Simulation summary

formula; system; theory; remark; ¹⁷O quadrupolar coupling constant C_Q [MHz]
InGaZnO₄ in the amorphous phase; "O atom (bonded to 1 In, 1 Ga and 2 Zn; 3.02 Å from the defect) at an O vacancy holding one H (charge -1; as H on metal; the missing O was bonded to 1 In and 3 Ga; nearest metals Ga at 2.0 Å, Ga at 2.2 Å, Ga at 2.5 Å, In at 2.5 Å and In at 2.9 Å)"; HSE06 on r2SCAN geometries; "such values missed their lab check; a learned potential made the glass; metals trap two of the electrons, and in HSE06 such forms are almost never as stable as charge +1"; 3.20